| Formula | Symmetry | Case | Theory | Average nearest-neighbor distance [angstrom] | Film thickness measured between the outermost atomic centers [angstrom] | Shortest interatomic contact [angstrom] |
|---|---|---|---|---|---|---|
| (100)-oriented InAg2BS4 surface | I-4, no. 82 | 8.3 Å film | DFT-HSE06 | 2.116 | 8.272 | 1.893 |